Computed values

Ba4FeCoO6 (No. 12); PBEsol; bulk modulus 98 GPa
cubic perovskite caesium magnesium chloride; PBEsol; bulk modulus 36 GPa
Ti6Ga2O (No. 164); HISS (remark: doubtful: the cell is unstable against strain in DFT); bulk modulus 157 GPa
Ca2Mg4Te3S3 (C2/m); PBEsol; bulk modulus 43 GPa
Y4Ti4Ga3Ge (No. 107); PET-OMat-S (machine-learned potential); bulk modulus 73 GPa
ordered Zn0.8Hg0.2O (No. 87); PBEsol; bulk modulus 166 GPa
SnPb (No. 123); LDA; bulk modulus 57 GPa
Cu3VS2Te2 (Cmm2); PET-OMat-S (machine-learned potential); bulk modulus 39 GPa
BaCd2 (Fd-3m); SevenNet-0 (machine-learned potential); bulk modulus 27 GPa
CdHg3Sn4S4 (No. 8); PBEsol; bulk modulus 29 GPa
thallium indium sulfide (TlInS2) (No. 160); r2SCAN; bulk modulus 52 GPa
YPS (Y2Si2O7) (No. 227); PBEsol; bulk modulus 235 GPa [lab value: Y2Si2O7 (γ, P21/c): bulk modulus = 112 GPa (ceramic)]